First-principles data

When Ca3La3Sb4 in Pmc21 is calculated with r2SCAN meta-GGA (remark: the magnetic order is undecided), the net spin moment is 0.07 μB per atom.
When zircon-type praseodymium chromate(V) is calculated with r²SCAN+U (remark: 4f moments left out), the net spin moment is 0.00 μB per atom.
When NaNbO2 in P63/mmc is calculated with r²SCANh, the net spin moment is 0.00 μB per atom.
When KNa2Zn3P3 in P63/mmc is calculated with r2SCAN meta-GGA, the net spin moment is 0.00 μB per atom.
We ran r2SCAN meta-GGA on CsRb2K2Br5 in C2/m and found that its net spin moment is 0.00 μB per atom.
We ran r²SCAN+rVV10 on CuSiO3 in Pmma and found that its net spin moment is 0.00 μB per atom.
We ran r2SCAN meta-GGA on BaSrSn in P4/nmm and found that its net spin moment is 0.00 μB per atom.
We ran HSE06+D3 on Pt6S5Br2 in I-4m2 and found that its net spin moment is 0.00 μB per atom.